{"compound": "In2Al4P3Sb3", "space_group": "P3m1", "system": "-1% biaxial strain in the (11-20) plane", "method": "r²SCAN", "length of lattice vector a [Å]": 4.186, "lattice parameter c [Å]": 20.52, "mass per unit volume [g cm⁻³]": 4.208, "⟨d_NN⟩ [Å]": 2.485, "distance from aluminum to the closest atom in its first coordination shell [Å]": 2.347, "distance from Al to its farthest first-shell neighbor [Å]": 2.642}
{"compound": "PtPdAgMg", "space_group": "No. 47", "method": "PBEsol", "remark": "without LO-TO splitting", "top zone-centre optical mode [cm⁻¹]": 261}
{"compound": "BaZrO3", "space_group": "Imma", "method": "DD-RSH-CAM", "calculated minimum direct energy gap [eV]": 5.777, "observed": "BaZrO3 (cubic perovskite, Pm-3m): smallest direct gap 5.3 eV (Gamma-Gamma)"}
{"compound": "TaWV2P4", "space_group": "No. 42", "method": "PBEsol", "lowest optical-branch frequency at the BZ center (negative for an imaginary mode) [cm⁻¹]": 134.5, "λ_ep": 0.216, "electronic mean free path at room temperature [nm]": 9.260}
{"compound": "RePd2PtO6", "space_group": "Cmmm", "method": "PET-OMat-S (machine-learned potential)", "remark": "doubtful: it relaxed to a cell whose proportions differ from the given one's by over 8%", "mean atomic volume [Å³/atom]": 11.6}
{"compound": "TiNbNi", "space_group": "No. 107", "method": "SevenNet-0 (machine-learned potential)", "remark": "without LO-TO splitting", "top zone-centre optical mode [cm⁻¹]": 236}
{"compound": "Hf3Nb5Ru4", "space_group": "No. 139", "system": "-2% uniaxial deformation along [001]", "method": "HSE06", "mean atomic volume [Å³/atom]": 17.1}
{"compound": "Al3GaP2As2", "space_group": "Amm2", "system": "+1.6% uniaxial strain along [100]", "method": "HISS", "calculated band gap [eV]": 2.22}